First-principles data

WSeTe, 2D form, bilayer, 0° twist, Se atop Te; HSE06@PBE; theoretical lowest direct bandgap 1.445 eV